Simulation summary

compound & symmetry & theory & result \\
\hline
Y2OS2 (011) & P2_1/c & r2SCAN & surface energy per unit area 0.8 J/m2 \\
copper molybdenum oxide Cu6MoO8 & R-3 & r2SCAN+U & calculated density 6.22 g/cm^3; energy relative to the most stable decomposition products 90 meV atom⁻¹ \\
ZrTi7N8 & Fm-3m & r2SCAN & smallest eigenvalue of the plasma frequency tensor 7.22 eV; median-to-maximum ratio of the plasma frequencies along the three principal axes 1; α_sol (flat surface) 23 %; visible light transmittance of a film 10 nm thick 72 %; plasmonic quality factor −ε1/ε2 at 633 nm 4.06; reflectivity at 633 nm 87 % \\
strontium chromium sulfide Sr3CrS5 & P6_3/mcm & r2SCAN, from the optical spectrum & conduction-electron plasma energy 2.79 eV \\